Compound & Space group & Theory & Remark & Result \\
\hline
Ti3RuO8 & Immm & r²SCAN & - & crystal elongation from the Wulff construction 1.69; Wulff shape flatness 1.13; largest {hkl} Wulff area fraction 36 %; mean specific surface energy of the Wulff polyhedron 0.952 J m-2; formation energy at a particle size of 5 nm -2.659 eV atom⁻¹; sphericity of the Wulff shape 0.85 \\
Hg$_{7}$Cd$_{4}$ & P$\bar{6}$m2 & r²SCAN & with most of the surface rearranged & crystal elongation from the Wulff construction 1; Wulff shape flatness 1; mean specific surface energy of the Wulff polyhedron 0.33 J m-2; formation energy at a particle size of 5 nm 0.079 eV atom⁻¹; sphericity of the Wulff shape 0.95 \\
YO & R$\bar{3}$m & r²SCAN & - & crystal elongation from the Wulff construction 1.31; Wulff shape flatness 1; largest {hkl} Wulff area fraction 56 %; mean specific surface energy of the Wulff polyhedron 0.973 J m-2; formation energy at a particle size of 5 nm -2.995 eV atom⁻¹; sphericity of the Wulff shape 0.92 \\
ZrTaSi & Pnma & r²SCAN & - & crystal elongation from the Wulff construction 1.02; Wulff shape flatness 1.05; largest {hkl} Wulff area fraction 25 %; mean specific surface energy of the Wulff polyhedron 2.40 J m-2; formation energy at a particle size of 5 nm -0.445 eV atom⁻¹; sphericity of the Wulff shape 0.96 \\